Simulation summary

- low-density non-crystalline InGaZnO4 (mass density 5.53 g/cm³), In atom (bonded to 5 O; 3.27 Å from the defect) at an O vacancy (charge +2; the missing O was bonded to 2 In and 1 Ga; nearest metals In at 2.4 Å, In at 2.5 Å, Ga at 2.9 Å, Ga at 3.0 Å and Zn at 3.1 Å): DFT (r2SCAN) (remark: not checked against measurements; a learned potential made the glass; without the cell's charged background, about 0.2 eV higher per unit of positive charge; with the core hole its sign may differ) In 1s binding energy shift without final-state effects, relative to the In average in the defect-free film -0.01 eV, initial-state ΔBE(In 1s) vs. the same atom without the defect -0.06 eV